Calculated properties

Formula; Space group; Theory; Polycrystalline shear wave velocity [km/s]; Debye characteristic temperature from elastic data [K]
Pt4ScHfMg2Sr2; C222; MACE-MPA-0 (machine-learned potential); 1.670; 196.1
MgKCsSe2; I-4m2; DFT-PBEsol; 1.196; 123.8
PdNi2Ir3Sc6; Cmmm; PET-OMat-S (machine-learned potential); 2.476; 322.2
Zn4S2SeTe; Cm; DFT (LDA); 2.462; 294.8
Cu4Zn2Sn2SeS7; Pm; PET-MAD-S 1.6+D3(BJ) (machine-learned potential); 2.407; 296.6
ordered YSi0.5Ge1.5; C2221; PET-OMAD-S (machine-learned potential); 2.034; 249.1
Ti6Fe4ZnIn; I4/mmm; MACE-MPA-0 (machine-learned potential); 2.969; 404.3
Al2Ga2N3P; Cm; DFT-PBEsol; 4.211; 593.3
CGe2Pb3Si2; Cm; PET-MAD-S 1.6 (machine-learned potential); 2.057; 234.3
GaKGeSeS3; P1; DFT-PBEsol; 1.712; 189.6
Mo2Ta8TiHf; P-1; PET-MAD-S 1.6 (machine-learned potential); 1.913; 244.3
Ni2RuW; P4/mmm; DFT-HSE06; 3.162; 455.0